DFT results

Crystal & Symmetry & System & Method & Remark & Top optical phonon [cm⁻¹] \\
\hline
In4N2PSb & P3m1 & - & DFT-LDA & without LO-TO splitting & 502 \\
SbBr3 & P-1, #2 & - & HSE06+D3(BJ) & without LO-TO splitting & 234 \\
Ga2Al3N3P2 & R3m, #160 & at p = 7.5 GPa & DFT (PBEsol) & without LO-TO splitting & 727 \\
La2PdCu & Fm-3m, #225 & - & hybrid DFT (HSE06) & without LO-TO splitting & 101 \\
InAl3P2As2 & P3m1, #156 & - & DFT (r2SCAN) & without LO-TO splitting & 439 \\
LuYPd4Al2 & P-6m2, #187 & - & DFT (PBEsol) & without LO-TO splitting & 296 \\
HfSn2GeO8 & Immm, #71 & - & DFT (r2SCAN) & without LO-TO splitting & 823 \\
Ra2SeF2 & I4/mmm, #139 & - & PBEsol+D4+SOC & without LO-TO splitting & 261 \\
Nb2Ni4Al3Ge3 & I4/mmm, #139 & at p = 10 GPa & DFT (r2SCAN) & without LO-TO splitting & 365 \\
Au4Zn3 & I4/mmm & - & PET-OMat-S (machine-learned potential) & without LO-TO splitting & 155 \\
YCuHfS4 & Imma, #74 & - & PET-OMAD-S (machine-learned potential) & without LO-TO splitting & 352 \\
Ti3C2Ga MAX phase & - & - & PET-OMAD-S (machine-learned potential) & without LO-TO splitting & 666 \\